formula, system, method, remark, highest filled level relative to the polar Pca21 film's (aligned at the anions) [eV], lowest empty level relative to the polar Pca21 film's (aligned at the anions) [eV]
"La:HfO2 in the antipolar Pbca phase, 6.25 cation% La, with compensating V_O on 1.56% of O sites", "in-plane lattice fixed to the polar phase's (001) plane at -2% biaxial strain, most stable orientation of this phase, one Hf30La2O63 special quasirandom structure", HSE06 on r2SCAN+rVV10 geometries, not checked against measurements, -0.08, 0.00